PbIn2SnO6 in R-3, at p = 1.5 GPa / HSE (remark: doubtful) / directional harmonic mean hole mass ⟨1/m_h*⟩⁻¹: 1.455 m₀
YbRuO3 in Pnma / GGA-PBEsol / mass density: 9.687 g/cc / nearest-neighbor distance averaged over all atoms: 2.054 Å / a-axis lattice constant: 5.691 Å / cell length b: 7.530 Å / c: 5.154 Å / average distance from the Ru site to its 6 nearest neighbors: 2.020 Å
Ag3SO4F in P-43m, -2.4% biaxial strain in the (001) plane / HSE / electron band mass: 0.45 m₀
SrLa2PbO6 in R-3 / r²SCAN / average volume per atom: 16.7 A^3/atom
Cs2CeBr6 in P-3m1 / SG4 / incompressibility: 8 GPa
Cs3TaSe4 in I-42m / GAM / directional harmonic mean hole mass ⟨1/m_h*⟩⁻¹: 2.460 m₀
D022 VAl3 in I4/mmm, +3.6% shear strain between [100] and [001] / PET-OMAD-S (machine-learned potential) / ΔE vs. the undeformed cell: 5.227 meV atom⁻¹ / shearing stress (τ): 3.319 GPa
Cd2GeSe4 in Aem2 / r²SCAN / E_form: -0.49 eV/atom
A15 Cr3Rh, +1.5% shear deformation between [110] and [001] / GGA-PBEsol / density of states N(E) averaged over approximately E_F ± 0.2 eV: 1.584 states/eV per atom / ΔE vs. the undeformed cell: 0.697 meV atom⁻¹ / shearing stress (τ): 1.222 GPa
CoCu4In in F-43m, -0.8% biaxial strain in the (001) plane / r²SCAN (remark: doubtful: the cells may be in different spin or electronic states, so their differences needn't come from the stated change) / density of states N(E) averaged over approximately E_F ± 0.2 eV: 0.652 states/eV per atom / spin polarization near the Fermi level: -42.25 % / max. atomic spin moment m_s: 1.932 μB / ΔE vs. the undeformed cell: -32.27 meV atom⁻¹ / mean biaxial stress (tension positive): -0.636 GPa
GaAl4P5 in I-4m2 / DSH / calculated band gap: 2.50 eV
Ti4C2AsSe in P-6m2 / PBEsol+SOC / density of states N(E) averaged over approximately E_F ± 0.2 eV: 0.460 states/eV per atom
Co2Cu7 in P-31m / SevenNet-l3i5 (machine-learned potential) (remark: without LO-TO splitting) / maximum zone-center phonon frequency (no LO-TO splitting): 260 cm⁻¹
AlB2-type NbB2 in P6/mmm, +4.5% shear deformation between [1-100] and [11-20] / mBEEF / calculated band gap: 0.00 eV [experimental value: unstrained NbB2 (AlB2 type, P6/mmm): band gap = 0 eV (a metal, no gap)]
ScTiMn4 in F-43m, AFM ↑↑↓↓ / r²SCAN / density of states N(E) averaged over approximately E_F ± 0.2 eV: 0.780 states/eV per atom / max. atomic spin moment m_s: 2.495 μB
SrCuV2F11 in I4/m / r²SCAN / magnetic moment per atom: 0.17 μB/atom